First-principles data

We ran r2SCAN+rVV10 on Nb-for-Hf substitution at the (100)-plane 180° ferroelectric domain wall in o-phase (Pca2_1) HfO$_{2}$ (tetragonal-reversed, polar-in-register wall, charge +1, position (0, 0, 0) of the non-polar parent unit cell, one defect every 51 Å² of wall, wall advancing by O crossing the cation plane) (remark: not checked against measurements) and found that its energy barrier for moving the defect-free domain wall over the same wall area is 0.097 eV.
When an Al_Zr + V_O complex at the (010)-plane 180° domain wall in Pca2₁ orthorhombic ZrO$_{2}$ (no sign change of the tetragonal X$_{2}$⁻ mode, polar layers in register, net charge +1, defect at fractional positions (0, 0, 0) and (0.25, -0.25, -0.25) of the nonpolar parent, O site with CN = 3, wall area 54 Å² per defect, wall migration by the shift-inside path (O stays in its cation tetrahedron)) is calculated with r2SCAN+rVV10 (remark: not checked against measurements), the energy barrier for moving the defect-free domain wall over the same wall area is 0.096 eV.